{"compound": "InSe", "system": "nanosheet", "method": "PBE+D3(BJ)", "valence band maximum below the vacuum level [eV]": 6.0}
{"compound": "WSe2", "system": "nanosheet", "method": "rev-vdW-DF2", "valence band maximum below the vacuum level [eV]": 5.3}
{"compound": "SnS2", "system": "nanosheet, bilayer, parallel stacking, S above subsurface S", "method": "PBE+D3(BJ)", "valence band maximum below the vacuum level [eV]": 6.7}
{"compound": "PtS2", "system": "nanosheet, bilayer, parallel stacking, S above subsurface S", "method": "PBE+D3(BJ)", "valence band maximum below the vacuum level [eV]": 5.5}
{"compound": "MoSe2", "system": "sheet", "method": "HSE06@PBE", "valence band maximum below the vacuum level [eV]": 5.5}
{"compound": "ordered In0.5Ga0.5Te", "system": "nanosheet, two monolayers stacked with a 180° twist, tellurium over hollow sites", "method": "PBEsol+D3(BJ)", "remark": "doubtful", "valence band maximum below the vacuum level [eV]": 4.7}
{"compound": "BiSbSe2Te", "system": "sheet, two layers, parallel, Se over Se", "method": "PBEsol+D3(BJ)", "valence band maximum below the vacuum level [eV]": 5.3}
{"compound": "MoSeTe", "system": "nanosheet, bilayer, 0° twist, Se atop Te", "method": "revTPSS", "remark": "doubtful", "valence band maximum below the vacuum level [eV]": 4.2}
{"compound": "ZrS2", "system": "nanosheet, bilayer, parallel stacking, S above subsurface S", "method": "r2SCAN+rVV10", "valence band maximum below the vacuum level [eV]": 6.7}
{"compound": "GaS", "system": "nanosheet, parallel-stacked bilayer, S on top of S", "method": "HSE06@PBE", "valence band maximum below the vacuum level [eV]": 6.6}
{"compound": "ordered In0.5Ga0.5S", "system": "nanosheet", "method": "BLYP+D3", "remark": "doubtful", "valence band maximum below the vacuum level [eV]": 6.2}
{"compound": "ordered In0.5Ga0.5Se0.5Te0.5", "system": "nanosheet, bilayer, 180° twist, Se on top of Te", "method": "DFT (LDA)", "remark": "doubtful", "valence band maximum below the vacuum level [eV]": 5.0}